When the reaction Zr(OiPr)3* + iPrOH(g) → Zr(OiPr)4* + H* (on O) at a top Zr atom (originally bonded to 6 O) on clean monoclinic ZrO2(-111) surface (surface area of 1.33 nm² per cell) is calculated with ωB97M-V//r²SCAN+rVV10 (remark: not checked against measurements; a state may be metastable; crowded by its periodic images; the last uptake includes an O atom's return to its site), the reaction energy of the ligand's uptake is -0.75 eV.